DFT results

At the r²SCAN level, BCoMn in Pmma, orthorhombic shows a log-log slope of magnetic moment versus volume of 0.70 and a bulk modulus of elasticity of 233 GPa. At the r²SCAN+U shifted to the HSE06 gap level, Cr3MgO24S6 in P1, triclinic shows a calculated absorption threshold measured from the band-gap energy of 0.02 eV, an E_onset (direct absorption, α = 10/μm) of 1.14 eV, an absorption coefficient at 589 nm from direct transitions of 6.6 per μm and a limiting efficiency of a 0.5-micrometre-thick solar cell based on the direct absorption spectrum of 30.7 %. At the r²SCAN level, TeO3 in P6322 shows a single-crystal elastic constant C11 of 264 GPa, a single-crystal elastic constant C12 of 86.8 GPa, a single-crystal elastic constant C13 of 104 GPa, a single-crystal elastic constant C33 of 349 GPa and a single-crystal elastic constant C44 of 166 GPa. At the r²SCAN level, Ni2YZr in Amm2, orthorhombic shows a N_4d(EF) of Y in states/(eV·Y atom) of 0.75, a N_4d(EF) of Zr in states/(eV·Zr atom) of 1.00 and a N_3d(EF) of Ni in states/(eV·Ni atom) of 0.31. At the r²SCAN level, Ga6ZnZr in Cmmm, orthorhombic shows a number of 4d electrons per zirconium atom in filled states of 3.3, an occupied Zr 4d band centre relative to EF of -2.30 eV, a number of 3d electrons per zinc atom in filled states of 9.9, an occupied Zn 3d band centre relative to EF of -7.70 eV, a number of 4s electrons per gallium atom in filled states of 1.2 and an occupied Ga 4s band centre relative to EF of -5.99 eV. According to r²SCAN, AlPtScSi in C2/m, monoclinic has a compression modulus of 144 GPa. According to r²SCAN, AlLa4Mg in C2/m, monoclinic has a Vzz at the Mg nucleus of -0.59 ×10²¹ V/m², an electric field gradient asymmetry η at the magnesium nucleus of 1, a magnitude of e²qQ/h at the Mg site of 2.83 MHz, a highest zero-field quadrupole resonance frequency of the Mg nuclei of 0.748 MHz, a Vzz at the Al nucleus of 0.44 ×10²¹ V/m² and an electric field gradient asymmetry η at the aluminum nucleus of 0.30. At the r²SCAN level, TlBaIO6 in P-31c shows a number of 6s electrons per thallium atom in filled states of 0.8, a band center ε_6s − E_VBM of occupied Tl states of -5.35 eV, a number of 6p electrons per thallium atom in filled states of 0.7, a band center ε_6p − E_VBM of occupied Tl states of -3.18 eV, a number of 5p electrons per barium atom in filled states of 5.9 and a band center ε_5p − E_VBM of occupied Ba states of -10.21 eV. According to r²SCAN+rVV10, C12H6CdF2N2O4 in C2/c has an effective mass of holes in the a direction of 1.7 m_e, a m*h,b of 5.7 m_e and a hole effective mass perpendicular to the ab plane of 13 m_e. According to r²SCAN, CuAu6Zn5 in Cmmm has a single-crystal elastic constant C44 of 53.9 GPa, a single-crystal elastic constant C55 of 56.2 GPa and a single-crystal elastic constant C66 of 3.1 GPa. According to r²SCAN, GeRu4V3 in Pmmm, orthorhombic has a number of 4p electrons per germanium atom in filled states of 2.8 and an occupied Ge 4p band centre relative to EF of -5.06 eV. At the r²SCAN level, GaPd3Sr2Zn4 in P-4m2, tetragonal shows a free-carrier plasma frequency of 4.75 eV, a √⟨v_F²⟩ of 6.23 ×10⁵ m/s, a resistivity–mean free path product (ρλ) of 14.6 ×10⁻¹⁶ Ω m², a lowest Drude plasma frequency of 4.04 eV, a ħω_p (max) of 5.07 eV and a ρλ product along the best axis of 12.8 ×10⁻¹⁶ Ω m².